3C-silicon carbide, vacancy-H pair (v_C–H_i), polytype: 3C, charge: 0, electron spin: 1/2, symmetry: ~C2v by DD-PBE0 on HSE06 geometries → total spin population on the C atoms 0.27 electrons, total spin population on the H atoms 0.15 electrons, total spin population on the Si atoms 0.58 electrons
alpha-quartz SiO2 (P3221), C on Si's site next to interstitial Cu, charge 0, spin 1/2, about C2 symmetry by DD-PBE0 on HSE06 geometries → total spin population on the C atoms 0.13 electrons, total spin population on the Cu atoms 0.73 electrons, total spin population on the O atoms 0.14 electrons, total spin population on the Si atoms 0.01 electrons